crystal of WS2 grown at anion share 0.1 and a temperature of 600 °C, with arsenic doping of 10^18 per cm³ by VASP (PBEsol with hybrid band edges) (remark: an upper limit) → log₁₀(compensating charge density/cm⁻³) 12